Formula	Space group	System	Method	Remark	Result
Ga2In5As2Sb5	No. 160	neutral Sb on the In site (SbIn) (site 3 of 5), 42-site supercell	r²SCAN	-	DOS within ~0.4 eV of EF 0.095 states/eV per atom
PtCaAs	No. 187	-	r2SCAN-L	doubtful	DOS within ~0.4 eV of EF 0.427 states/eV per atom
Hf2IrAl3	R-3m	neutral Hf-on-Al antisite, 24-atom cell	SCAN	-	DOS within ~0.4 eV of EF 0.670 states/eV per atom
Hf2ZrIrAu2Al3	Amm2	Na substituting for Zr, 1 in 4	optB86b-vdW	-	DOS within ~0.4 eV of EF 0.561 states/eV per atom
Al4V5	No. 139	Nb on the vanadium site (Nb_V) (next to 6 Al and 6 V), 1 out of 15	HSE06	-	DOS within ~0.4 eV of EF 0.394 states/eV per atom
Cu5Pd6V	No. 65	-	HSE06	-	DOS within ~0.4 eV of EF 0.376 states/eV per atom
Pt5Al3	Pbam	Ni substituting for Pt (next to 5 Al and 7 Pt), 1 in 20	GGA-PBEsol	-	DOS within ~0.4 eV of EF 0.302 states/eV per atom
Hf2ZrTiN4	P4mm	C substituting for N (next to 1 Hf, 1 Ti and 4 Zr), 1 in 16	GGA-PBEsol	-	DOS within ~0.4 eV of EF 0.345 states/eV per atom
RhNi5In3Sn3	Pmm2	Sb substituting for Sn (next to 3 In, 4 Ni and 2 Rh), 1 in 6	HISS	-	DOS within ~0.4 eV of EF 0.332 states/eV per atom
Ti3CuAl2	P2/m	neutral Al vacancy (site 1 of 3), 24-atom cell	GGA-PBEsol	-	DOS within ~0.4 eV of EF 1.065 states/eV per atom
Cr3Mo4	No. 191	-	r²SCAN	-	DOS within ~0.4 eV of EF 0.896 states/eV per atom
TaHf2Se4Te2	No. 156	neutral vacancy on the Se sublattice (VSe) (site 2 of 4), 36-site supercell	rVV10	-	DOS within ~0.4 eV of EF 0.473 states/eV per atom
WNb3Si2C6	No. 156	Sn on the Si site (SnSi) (site 1 of 2), 1 out of 6	GGA-PBEsol	-	DOS within ~0.4 eV of EF 0.429 states/eV per atom
Al7Co2Cu2	No. 12	-	r²SCAN	-	DOS within ~0.4 eV of EF 0.330 states/eV per atom
Cu3Ni2Rh2	No. 12	-	r²SCAN	-	DOS within ~0.4 eV of EF 0.789 states/eV per atom; spin polarization near the Fermi level -43.23 %; highest spin moment of any atom 0.878 μB
TaNb3Se8	P-3m1	-	r²SCAN	-	DOS within ~0.4 eV of EF 0.528 states/eV per atom
SnGa2La5	No. 140	neutral Ga on the La site (GaLa) (14-fold site), 32-site supercell	r²SCAN	-	DOS within ~0.4 eV of EF 0.935 states/eV per atom
Sn3Ge13	Cm	neutral Ge vacancy (site 4 of 13), 48-atom cell	SG4	-	DOS within ~0.4 eV of EF 0.162 states/eV per atom
GaNiAg2F8	No. 65	-	LDA	-	DOS within ~0.4 eV of EF 0.557 states/eV per atom; spin polarization near the Fermi level -12.74 %; highest spin moment of any atom 1.361 μB
Ru4Al3B2	P4/mmm	neutral C interstitial, 36-atom cell	GGA-PBEsol	-	DOS within ~0.4 eV of EF 0.305 states/eV per atom
InGeGaTe3	No. 156	Si on the Ga site (SiGa), 1 out of 4	HSE06	doubtful	DOS within ~0.4 eV of EF 0.286 states/eV per atom
W3HfN2	No. 99	-	HSE06	-	DOS within ~0.4 eV of EF 0.239 states/eV per atom; isotropic shear modulus μ (Hill approximation) 176.8 GPa; E_Hill 449.6 GPa; C11 567.8 GPa; C12 237.8 GPa; C13 196.0 GPa
TaTi2Sc3N6	No. 12	neutral vacancy on the Ti sublattice (VTi), 36-site supercell	HSEsol	-	DOS within ~0.4 eV of EF 0.205 states/eV per atom
GaTi6Si	No. 187	Ge on the Si site (GeSi), 1 out of 6	HSE06	-	DOS within ~0.4 eV of EF 0.519 states/eV per atom